Simulation summary

Calculations on gaseous CoF2(NH2) (name: amidodifluorocobalt) with r2SCAN-D4//ωB97X-D3(BJ) (remark: not checked against measurements; a structure keeps a stray imaginary mode; not a one-electron transition, so may not be a spectrum's first strong band) yield an anion vertical detachment energy of 2.77 eV.

With CCSD(T)//ωB97X-D3(BJ), we obtain for gaseous CoHCl2 (name: dichlorohydridocobalt) (remark: not checked against measurements; not a one-electron transition, so may not be a spectrum's first strong band) an anion vertical detachment energy of 4.39 eV.

Calculations on gaseous RuF2Cl2 (name: dichlorodifluororuthenium) with r2SCAN-D4//ωB97X-D3(BJ) (remark: not checked against measurements) yield an anion vertical detachment energy of 4.26 eV.

With ωB97M-V//ωB97X-D3(BJ), we obtain for gaseous RuOBr (name: bromooxoruthenium) (remark: not checked against measurements) an anion vertical detachment energy of 3.10 eV.

With r2SCAN-D4//ωB97X-D3(BJ), we obtain for gaseous Fe(CO)2 (name: dicarbonyliron) (remark: not checked against measurements; the double hybrid and the other functionals disagree; a ground state's spin is unsure; an electronic state is unsure) an anion vertical detachment energy of 0.99 eV.

Calculations on gaseous Zn(dmae)2 (name: bis(2-dimethylaminoethoxo)zinc) with ωB97M-V//ωB97X-D3(BJ) (remark: not checked against measurements; the ion is at best metastable) yield an anion vertical detachment energy of 0.60 eV.

With B2GP-PLYP-D3(BJ)//ωB97X-D3(BJ), we obtain for gaseous AlMe3(PH3) (name: trimethyl(phosphine)aluminium) (remark: not checked against measurements; the ion is at best metastable) an anion vertical detachment energy of 1.11 eV.

Calculations on gaseous GaH3(NHMe2) (name: (dimethylamine)trihydridogallium) with PBE0-D3(BJ)//ωB97X-D3(BJ) (remark: not checked against measurements; the ion is at best metastable) yield an anion vertical detachment energy (the anion is in loosely held pieces) of 1.21 eV.

Calculations on gaseous RuOI2 (name: diiodooxoruthenium) with ωB97M-V//ωB97X-D3(BJ) (remark: not checked against measurements; spin-contaminated; probably a little low, as the bonds to iodine come out too short) yield an anion vertical detachment energy of 3.41 eV.

With CCSD(T)//ωB97X-D3(BJ), we obtain for gaseous SnMe3F (name: fluorotrimethyltin) (remark: not checked against measurements; the ion is at best metastable) an anion vertical detachment energy of 1.50 eV.

With ωB97M-V//ωB97X-D3(BJ), we obtain for gaseous SeOBr (name: bromooxoselenium) (remark: not checked against measurements; a ground state's spin is unsure; spin-contaminated) an anion vertical detachment energy of 3.97 eV.

Calculations on gaseous Zr(NH2) (name: amidozirconium) with ωB97M-V//ωB97X-D3(BJ) (remark: not checked against measurements; not a one-electron transition, so may not be a spectrum's first strong band) yield an anion vertical detachment energy of 0.50 eV.

With ωB97M-V//ωB97X-D3(BJ), we obtain for gaseous Ru(C2H4)(CO) (name: carbonyl(ethylene)ruthenium) (remark: not checked against measurements) an anion vertical detachment energy of 1.45 eV.

With B2GP-PLYP-D3(BJ)//ωB97X-D3(BJ), we obtain for gaseous SiF3(NH2) (name: aminotrifluorosilane) (remark: not checked against measurements; the ion is at best metastable) an anion vertical detachment energy of 1.68 eV.

With r2SCAN-D4//ωB97X-D3(BJ), we obtain for gaseous RhCp(CNMe) (name: (cyclopentadienyl)(methyl isocyanide)rhodium) (remark: not checked against measurements) an anion vertical detachment energy of 1.64 eV.

Calculations on gaseous CoCp(N2) (name: (cyclopentadienyl)(dinitrogen)cobalt) with PBE0-D3(BJ)//ωB97X-D3(BJ) (remark: not checked against measurements; not a one-electron transition, so may not be a spectrum's first strong band) yield an anion vertical detachment energy of 0.73 eV.